## amorphous indium-zinc oxide (2:1 In:Zn), In atom (with a share of the trapped electrons; neighbours O at 2.11, 2.17, 2.20, 2.27 and 2.34 Å; nearest metal In at 2.87 Å; 2.09 Å from the defect) at an O vacancy (charge 0; the missing O was bonded to 3 In; nearest metals In at 1.7 Å, In at 2.1 Å, In at 3.4 Å, In at 3.6 Å and In at 3.8 Å)
LAK on r²SCAN geometries results
remark: such values missed their lab check, which had only other elements; a learned potential made the glass; it may ionize in a larger cell
¹¹⁵In NMR quadrupolar coupling parameter C_Q: 153 MHz
quadrupolar asymmetry parameter ηQ: 0.30